{"compound": "Sc2InGa2N5", "space_group": "C2/m", "method": "GGA-PBEsol", "energy of formation [eV per atom]": -0.82}
{"compound": "Nb5MoC6", "space_group": "P-62m", "method": "SevenNet-l3i5 (machine-learned potential)", "energy of formation [eV per atom]": -0.10}
{"compound": "PdAu2", "space_group": "R-3m", "method": "SG4", "remark": "doubtful: it includes the strain energy of another functional's geometry", "energy of formation [eV per atom]": -0.04}
{"compound": "Hf5Sn3B4N4", "space_group": "Cm", "method": "r²SCAN", "remark": "doubtful: it includes the strain energy of another functional's geometry", "energy of formation [eV per atom]": -0.74}
{"compound": "TiMoC", "space_group": "R3m", "method": "MS-PBEl", "remark": "doubtful: it includes the strain energy of another functional's geometry", "energy of formation [eV per atom]": -0.40}
{"compound": "ReWCr10", "space_group": "P-1", "method": "HSE", "remark": "doubtful: the reference from which the result counts may be unsound", "energy of formation [eV per atom]": 0.87}
{"compound": "Hf2Pt2S3Se5", "space_group": "Cm", "method": "optB88-vdW", "remark": "doubtful: it includes the strain energy of another functional's geometry", "energy of formation [eV per atom]": -0.91}
{"compound": "LiAl4InS4Se4", "space_group": "P-42m", "method": "GGA-PBEsol", "energy of formation [eV per atom]": -0.92}
{"compound": "Zr2Co2Sn", "space_group": "P4/mbm", "method": "GGA-PBEsol", "energy of formation [eV per atom]": -0.48}
{"compound": "LaRh4Sn6", "space_group": "I-42m", "method": "r2SCAN+SOC", "remark": "doubtful: it includes the strain energy of another functional's geometry", "energy of formation [eV per atom]": -0.63}
{"compound": "KNa3OBr2", "space_group": "Immm", "method": "GGA-PBEsol", "energy of formation [eV per atom]": -1.47}
{"compound": "FeMoCo16", "space_group": "C2/m", "method": "HSE", "remark": "doubtful: it includes the strain energy of another functional's geometry", "energy of formation [eV per atom]": -0.01}
{"compound": "Ni2Se3", "space_group": "R-3", "method": "r²SCAN", "remark": "doubtful: it includes the strain energy of another functional's geometry", "energy of formation [eV per atom]": -0.31}
{"compound": "MgY2Ni9", "space_group": "R3m", "method": "r²SCAN", "energy of formation [eV per atom]": -0.32}
{"compound": "Ca2TeCl2", "space_group": "P-3m1", "method": "r²SCAN", "energy of formation [eV per atom]": -2.38}
{"compound": "Mg2HfZn3", "space_group": "P4/mmm", "method": "GGA-PBEsol", "energy of formation [eV per atom]": -0.13}